Simulation summary

At the DFT (PBEsol) level, the V_F^{0} defect (site 2 of 6) in Ag3SbF12 [P-1] (32-atom supercell) (remark: doubtful) shows a net spin magnetic moment per cell of 0.456 μ_B and a highest spin magnetic moment among all atomic sites of 0.111 μ_B.
At the HISS level, the Cs_i^{0} defect in Cs2NaMnH6 [P-3m1] (60-atom supercell) shows a net spin magnetic moment per cell of 13 μ_B and a highest spin magnetic moment among all atomic sites of 1.898 μ_B.
At the r2SCAN+rVV10 level, Mn substituting for Ge in α-GeSe [Pnma] (1 in 16) shows a net spin magnetic moment per cell of 5 μ_B and a highest spin magnetic moment among all atomic sites of 4.416 μ_B.
At the N12 level, the Fe_Ga defect in MAX-phase Ti2GaN (on 1 of 8 sublattice sites) (remark: doubtful) shows a net spin magnetic moment per cell of 1.239 μ_B.
At the r2SCAN+D4 level, the V_Cl^{0} defect in Al2Te2ClI [Cm] (36-atom supercell) shows a net spin magnetic moment per cell of 1 μ_B and a highest spin magnetic moment among all atomic sites of 0.349 μ_B.
At the DFT (r2SCAN) level, Ba substituting for Sr in SrTiVO5 [C2/c] (1 in 4) shows a net spin magnetic moment per cell of 4 μ_B.
According to r2SCAN+D3(BJ)-ATM, Sb substituting for Te (site 1 of 2) in Li2In2STe3 [C2] (1 in 12) has a net spin magnetic moment per cell of 1 μ_B and a highest spin magnetic moment among all atomic sites of 0.404 μ_B.
According to DFT (PBEsol), the Te_N defect in 3R beta-CuCNS [R3m] (on 1 of 13 sublattice sites) has a net spin magnetic moment per cell of 1 μ_B and a highest spin magnetic moment among all atomic sites of 0.290 μ_B.
At the r2SCAN+D3(BJ) level, the As_Se defect in In2TeSe [Cm] (on 1 of 9 sublattice sites) (remark: doubtful) shows a net spin magnetic moment per cell of 0.472 μ_B and a highest spin magnetic moment among all atomic sites of 0.089 μ_B.
According to DFT (PBEsol), the Ga_Ge defect in strontium orthogermanate [P2_1/c] (on 1 of 4 sublattice sites) has a net spin magnetic moment per cell of 1 μ_B and a highest spin magnetic moment among all atomic sites of 0.492 μ_B.
At the DFT (r2SCAN) level, the P_O defect (site 1 of 2) in La2PbTiO6 [R3] (on 1 of 24 sublattice sites) shows a net spin magnetic moment per cell of 0.999 μ_B and a highest spin magnetic moment among all atomic sites of 0.228 μ_B.
According to DFT (r2SCAN), the V_Ga^{0} defect in Y3Fe4Ga4 [I-42m] (33-atom supercell) (remark: doubtful: the cells may differ in a second way, such as a distortion that only some of them made, so their differences needn't come from the stated change) has a net spin magnetic moment per cell of 27.78 μ_B and a highest spin magnetic moment among all atomic sites of 2.886 μ_B.
According to DFT (r2SCAN), the V_Al^{0} defect (site 3 of 4) in Al4PAs3 [Pm] (32-atom supercell) has a net spin magnetic moment per cell of 3.001 μ_B and a highest spin magnetic moment among all atomic sites of 0.284 μ_B.
According to DFT (PBEsol), Ga substituting for Zn (site 1 of 2) in CdZn2S3 [R3m] (1 in 8) (remark: doubtful) has a net spin magnetic moment per cell of 0.176 μ_B and a highest spin magnetic moment among all atomic sites of 0.036 μ_B.
At the PBEsol+D3 level, In2Al9GeAs2Sb10 [P3m1] (intermediate defect pair) (remark: doubtful: the moment doesn't fit the electron count, so bands are partly filled on this k-mesh) shows a net spin magnetic moment per cell of 1.306 μ_B and a highest spin magnetic moment among all atomic sites of 0.119 μ_B.
According to DFT (LDA), vanadium on the niobium site (site 2 of 3) in Nb3WS8 [Cm] (on 1 of 9 sublattice sites) (remark: doubtful) has a net spin magnetic moment per cell of 0.939 μ_B.